Sb4As2Te3 (C2) was studied in r²SCAN+D4, where its calculated direct band gap equals 0.16 eV.
Within HSE06+D3, Na4CaBi2 (R-3m) is found to have a calculated direct band gap of 0.65 eV, a mass per unit volume of 4.75 g/cm^3 and an energy above the lowest-energy combination of other phases of 44 meV/atom.
Within HSE06 hybrid DFT, zinc-blende GaN is found to have a calculated direct band gap of 3.00 eV, a mass per unit volume of 6.11 g/cm^3 and an energy above the lowest-energy combination of other phases of 10 meV/atom. Experiment gives it a band gap of 3.3 eV (zincblende, 0 K) and a density of 6.095 g/cm³ (zincblende).
Within r2SCAN meta-GGA, Zn$_{2}$SiS$_{2}$ (Imm2) is found to have a calculated direct band gap of 1.32 eV.
AlTa$_{2}$O$_{6}$ (P4$_{2}$/mnm) was studied in r2SCAN meta-GGA, where its calculated direct band gap equals 0.77 eV.
Rb$_{4}$FeCrO$_{8}$ (P2$_{1}$/m) was studied in r²SCANh, where its calculated direct band gap equals 3.20 eV, its mass per unit volume equals 3.75 g/cm^3 and its energy above the lowest-energy combination of other phases equals 0 meV/atom.
CuGaCOCl$_{4}$ (P-1) was studied in HSE06 hybrid DFT, where its calculated direct band gap equals 5.12 eV and its calculated band gap with SOC equals 5.11 eV.
ordered Cs$_{2}$Hg$_{0.5}$Cd$_{0.5}$Sn (C2/m) was studied in HSE06 hybrid DFT, where its calculated direct band gap equals 0.62 eV.
Li$_{3}$ScTiV$_{3}$Co$_{5}$Ge$_{5}$ (Cm) was studied in HSE06 hybrid DFT, where its calculated direct band gap equals 1.44 eV.
ordered Na$_{0.5}$Li$_{0.5}$Si (C2/c) was studied in HSE06 hybrid DFT, where its calculated direct band gap equals 1.12 eV.
Al2SiSe (I-42d) was studied in HSE06 hybrid DFT, where its calculated direct band gap equals 1.97 eV, its mass per unit volume equals 2.85 g/cm^3 and its energy above the lowest-energy combination of other phases equals 68 meV/atom.
Ba$_{2}$HgSe$_{3}$ (Pnma) was studied in HSE06 hybrid DFT, where its calculated direct band gap equals 1.83 eV.
AlGe$_{2}$Si$_{2}$As (Imm2) was studied in HSE06 hybrid DFT, where its calculated direct band gap equals 1.26 eV.
Bi$_{4}$Ti$_{3}$O$_{12}$ (I-43d) was studied in DFT (PBEsol), where its calculated direct band gap equals 3.78 eV.
RhSiSe (P21/c) was studied in HSE06 hybrid DFT, where its calculated direct band gap equals 1.24 eV.
Ba$_{2}$Pd(PO$_{4}$)$_{2}$ (C2/m) was studied in HSE06 hybrid DFT, where its calculated direct band gap equals 3.60 eV and its calculated band gap with SOC equals 3.60 eV.
ZnGaAlGeN4 (Pc) was studied in HSE06 hybrid DFT, where its calculated direct band gap equals 3.87 eV, its mass per unit volume equals 5.43 g/cm^3 and its energy above the lowest-energy combination of other phases equals -2 meV/atom.
ordered Mg$_{0.5}$Cd$_{2.5}$As$_{2}$ (I4$_{1}$/a) was studied in HSE06 hybrid DFT, where its calculated direct band gap equals 0.44 eV.
Within HSE06 hybrid DFT, SrY$_{2}$H$_{4}$O$_{2}$ (I4/mmm) is found to have a calculated direct band gap of 3.08 eV.
Within HSE06 hybrid DFT, wurtzite BeSe (P6$_{3}$mc) is found to have a calculated direct band gap of 4.96 eV and a calculated band gap with SOC of 3.99 eV. In experiments on BeSe (adamantine, F-43m), the band gap is 4.3 eV (300 K). In experiments on BeSe (zincblende, F-43m), the smallest direct gap is 5.5 eV (direct gap at zone centre).
Within HSE06+D3, GaSeCl (Pnnm) is found to have a calculated direct band gap of 3.76 eV, a calculated band gap with SOC of 3.65 eV, a mass per unit volume of 4.15 g/cm^3 and an energy above the lowest-energy combination of other phases of -33 meV/atom. Experimentally, GaSeCl (phase not stated) has a density of 3.54 g/cm³.
Within HSE06 hybrid DFT, B$_{2}$S$_{3}$ (Cc) is found to have a calculated direct band gap of 3.32 eV.
CrTiO$_{2}$N (Cc) was studied in HSE06 hybrid DFT, where its calculated direct band gap equals 3.25 eV.
TlIn(PO$_{4}$)F (Pna2$_{1}$) was studied in HSE06 hybrid DFT, where its calculated direct band gap equals 5.43 eV, its mass per unit volume equals 5.70 g/cm^3 and its energy above the lowest-energy combination of other phases equals -32 meV/atom.
RbTlCdSe3 (C2) was studied in HSE06 hybrid DFT, where its calculated direct band gap equals 1.63 eV.
Within HSE06 hybrid DFT, KNaScInO$_{4}$ (R3m) is found to have a calculated direct band gap of 4.24 eV.
YAsO3 (P21/c) was studied in HSE06 hybrid DFT, where its calculated direct band gap equals 5.23 eV and its calculated band gap with SOC equals 5.14 eV.
Within HSE06 hybrid DFT, Cs$_{2}$Zn$_{3}$Te$_{4}$ (Ibam) is found to have a calculated direct band gap of 2.67 eV.
Within HSE06 hybrid DFT, BaSrRuH$_{6}$ (F-43m) is found to have a calculated direct band gap of 3.54 eV.
Al$_{2}$SbTe (P-3m1) was studied in HSE06 hybrid DFT, where its calculated direct band gap equals 1.22 eV.
K$_{2}$Li$_{2}$SrBi$_{2}$ (R-3m) was studied in HSE06+D3, where its calculated direct band gap equals 1.14 eV, its mass per unit volume equals 4.79 g/cm^3 and its energy above the lowest-energy combination of other phases equals 53 meV/atom.
Li4Au2Te3 (P-3m1) was studied in r²SCAN+D4, where its calculated direct band gap equals 0.21 eV.